Co9Al2Ge [P-3m1] by PBEsol → cell volume per atom 10.9 Å3/atom
trigonal ordered In0.75Ga0.25Se [P3m1], -2% biaxial strain in the (0001) plane by HSE06@PBE → calculated min. direct gap 1.400 eV